Simulation summary

According to RPA@PBEsol//r2SCAN+rVV10, pyridine adsorbed on Si0.5Ge0.5(100)-(2×1), with one H on each dimer atom (coverage 0.82 per nm², intact) (remark: not checked against measurements; one random arrangement of the alloy) has a ΔE_ads (negative means binding) of -0.25 eV. At the HSE06 level, one added water molecule (whole or as two hydroxyls) in amorphous In-Ga-Zn oxide (In:Ga:Zn = 5:1:3) (at a site beside a void where it rests at charge 0 as two hydroxyls, with O bonded to Zn at 1.93 Å, In at 2.14 Å, and O bonded to In at 2.18 Å, Zn at 2.22 Å, In at 2.25 Å, Fermi level at the conduction band minimum, against water vapour) (remark: a learned potential made the glass; not checked against measurements, and a related check on crystals missed; without dispersion; one site in one model) shows an E_form, charge state 0 of -0.52 eV. At the one-shot HSE06 on r2SCAN+rVV10 orbitals and geometries level, a slab model of the orthorhombic Pca21 Hf0.5Zr0.5O2 (100) surface (free-standing, 2 cation layers) (polar axis c, Hf and Zr in alternate planes, bare, faces named by its polarization as cut) (remark: not checked against measurements; the film left that phase as it relaxed, and what it became depends on the search) shows a surface excess energy per unit area relative to the parent crystal, averaged over both sides of 1.252 J m-2 and a relative energy ΔE referenced to monoclinic P21/c bulk of 1062.6 meV per cation. At the r2SCAN level, hcp rhenium (remark: not checked against measurements; the lattice has imaginary phonons at 295 K in one or more functionals) shows a Fermi surface area (both spin channels included) of 50.6 Å⁻², a Fermi velocity averaged over the Fermi surface of 7.22 ×10⁵ m/s and a DOS at E_F of 0.705 states/(eV atom). According to ωB97M-V//r2SCAN+rVV10, atomic chlorine on an amorphous SiO2 surface with 4.1 OH groups per nm² (coverage 0.69 per nm²) (remark: the same calculation in r2SCAN+rVV10 missed its lab check; one small patch, and a learned potential made the glass; the surface is metastable, as it has a lower form) has a ΔE_ads (negative means binding) of -0.21 eV and an E_ad referenced to 0.5 Cl2 of 1.04 eV. According to transition-state theory on ωB97M-V//r2SCAN+rVV10 with a CCSD(T) cluster correction, the reaction O-H* + AlCl3 → O-AlCl2* + HCl (first ligand exchange) on Ge(100)-(2×1), OH + H on every dimer, non-alternating (all OH on the same side of the dimer row) (1.28 nm² cell) (remark: r2SCAN+rVV10 missed its lab check on barriers; the products lie above the transition state) has a lg(k/s⁻¹), adsorbed state → TS, at 100 °C of 0.7, a lg(k/s⁻¹), adsorbed state → TS, at 200 °C of 3.2, a lg(k/s⁻¹), adsorbed state → TS, at 300 °C of 4.8 and a lg(k/s⁻¹), adsorbed state → TS, at 400 °C of 5.9. According to r2SCAN+rVV10, the reaction [C2H4O]H* + HfCl4 → [C2H4O]HfCl3* + HCl at a full inhibitor layer of ethanol (bound by EtOH → C2H5O* + ½ H2; 4.2 per nm²) on pristine Pt(111) (1.67 nm² cell) (remark: not checked against measurements; from a constrained structure, not a true saddle; the reference layer relaxed to a lower form) has a ΔE_TS (vs. separated reactants) of -0.46 eV and an E_TS − E_IS, with the adsorbed state as initial state (IS) of 1.20 eV. According to HSE06-D3(BJ)//r2SCAN+rVV10, the reaction SiHCl(g) + H* → SiH2Cl* (insertion in a surface bond) at a surface Si atom on Si(110):H (1.25 nm² cell) (remark: not checked against measurements) has an adsorption energy of the reactant before it reacts (negative values mean binding) of -0.87 eV and a reaction energy relative to the separated reactants of -2.55 eV. At the r2SCAN level, an O atom (bonded to 3 In and 1 Ga at 1.93 to 2.58 Å) in amorphous multicomponent oxide with In, Ga and Zn cations in a mole ratio of 3:1:2 (defect-free, quenched sample 6) (remark: such values missed their lab check; a learned potential made the glass; the sign means little, as η is near 1) shows a ¹⁷O QCC (C_Q) of -2.64 MHz and a η_Q of 0.96. At the harmonic transition-state theory on rev-vdW-DF2 level, the reaction Rh(MeCp)(chd)* → Rh(chd)* + (MeCp)* on Rh(211) (chd: 1,3-cyclohexadiene) (remark: this method missed its lab check on barriers; no saddle, as the path falls straight to the products) shows a log10(k_1/s⁻¹), forward step, T = 200 °C of 12.2, a log10(k_1/s⁻¹), forward step, T = 300 °C of 12.4, a log10(k_1/s⁻¹), forward step, T = 400 °C of 12.5, a log10 of the site-normalized backward rate constant in s⁻¹ at unit coverages, 300 °C of -5.3 and a log10 of the reaction probability per incident gas molecule at 300 °C of 0.0. At the HSE06 on r2SCAN geometries level, Ni interstitial at the c-screw threading dislocation of gallium nitride [#186] (Burgers vector [0001], line along [0001], lowest core structure found, one defect per 10.4 Å of line) (remark: not checked against measurements) shows a thermodynamically stable defect charge state at the core, midgap Fermi level of 1 e, an equilibrium charge state q in the bulk for E_F = E_VBM + E_g/2 of 1 e, an ε(+1/0) − E_VBM,bulk at the core of 1.71 eV, an ε(0/-1) − E_VBM,bulk at the core of 2.53 eV, a +2/+1 charge-state transition energy in the bulk crystal, away from the dislocation, referenced to the bulk valence band edge of 1.30 eV and a +1/0 charge-state transition energy in the bulk crystal, away from the dislocation, referenced to the bulk valence band edge of 2.35 eV. At the r2SCAN+rVV10 level, zinc blende AlN with Mg on 8.33% of the cation sites and Hf on 8.33% of the cation sites (stress-free, one quasi-random Al40Mg4Hf4N48 cell) shows an effective coordination number around N of 3.9 and an average bond length of N of 1.915 Å. According to r2SCAN+rVV10//rev-vdW-DF2, *SiClI3 → *SiI3 + *Cl on t-MoSi2(112) (tetragonal phase, Si-terminated) (remark: not checked against measurements; an adsorbate has partly split) has a reaction energy with each species adsorbed separately of -0.58 eV. At the r2SCAN+rVV10 level, the Pt(111)/w-Al0.67Sc0.33N(0001)/Pt(111) capacitor in short circuit (8 cation planes thick, ordered alloy with zigzag chains of the rarer cation, fcc Pt strained to fit the film, abrupt single-domain model, with Al in place of all the outermost cations at its top interface, polarized away from the top interface) (remark: not checked against measurements) shows an electric field in the film perpendicular to the interfaces (positive in the polarisation direction) of 1.3 MV/cm. According to r2SCAN + Boltzmann transport with a constant mean free path, Nb5Ga4 [P63/mcm] (r2SCAN structure) (remark: not checked against measurements) has a relative resistivity change in a transverse magnetic field (orbital effect, averaged over three axes, B times mean free path of 100 T nm) of 4.8 %, a relative resistivity change in a transverse magnetic field (orbital effect, averaged over three axes, B times mean free path of 1000 T nm) of 86 %, an orbital Δρ_∥/ρ_0 averaged over three axes at Bℓ = 100 T·nm of 2.4 % and an orbital Δρ_∥/ρ_0 averaged over three axes at Bℓ = 1000 T·nm of 27 %. According to ωB97M-V//ωB97X-D3(BJ), the gas-phase dissociation NiCl(NH2) → Ni(NH2) + Cl (remark: not checked against measurements) has a bond dissociation energy at 0 K of 4.20 eV.